{"formula": "Cl6CoIrTl", "sg": "C2", "xc": "r²SCAN+U+rVV10", "Bader partial charge averaged over Tl sites [e]": 0.79, "Bader partial charge averaged over Co sites [e]": 1.27, "Bader partial charge averaged over Ir sites [e]": 1.06, "Bader partial charge averaged over Cl sites [e]": -0.52}
{"formula": "SrCu4SbP2", "sg": "P4/mmm", "xc": "r2SCAN", "Bader partial charge averaged over Sr sites [e]": 1.45, "Bader partial charge averaged over Cu sites [e]": 0.14, "Bader partial charge averaged over Sb sites [e]": -0.10, "Bader partial charge averaged over P sites [e]": -0.96}
{"formula": "C16H14O5", "sg": "P2_1", "xc": "r²SCAN+rVV10", "Bader partial charge averaged over C sites [e]": 0.25, "Bader partial charge averaged over H sites [e]": 0.15, "Bader partial charge averaged over O sites [e]": -1.21}
{"formula": "CdC10N2H8Br2", "sg": "Cmmm", "xc": "r²SCAN+rVV10", "Bader partial charge averaged over N sites [e]": -1.33, "Bader partial charge averaged over H sites [e]": 0.09, "Bader partial charge averaged over Cd sites [e]": 1.15, "Bader partial charge averaged over C sites [e]": 0.21, "Bader partial charge averaged over Br sites [e]": -0.64}
{"formula": "As4MgRh6", "sg": "P-6m2", "xc": "r2SCAN", "Bader partial charge averaged over Mg sites [e]": 1.65, "Bader partial charge averaged over Rh sites [e]": -0.23, "Bader partial charge averaged over As sites [e]": -0.07}
{"formula": "C10H13NO", "sg": "P21", "xc": "r²SCAN+rVV10", "Bader partial charge averaged over C sites [e]": 0.16, "Bader partial charge averaged over H sites [e]": 0.07, "Bader partial charge averaged over O sites [e]": -1.26, "Bader partial charge averaged over N sites [e]": -1.31}
{"formula": "Yb2Cu2In", "sg": "P4/mbm", "xc": "r2SCAN", "Bader partial charge averaged over Yb sites [e]": 1.31, "Bader partial charge averaged over Cu sites [e]": -0.94, "Bader partial charge averaged over In sites [e]": -0.73}
{"formula": "N3ScZr2", "sg": "Immm", "xc": "r2SCAN", "Bader partial charge averaged over Sc sites [e]": 1.78, "Bader partial charge averaged over Zr sites [e]": 2.04, "Bader partial charge averaged over N sites [e]": -1.95}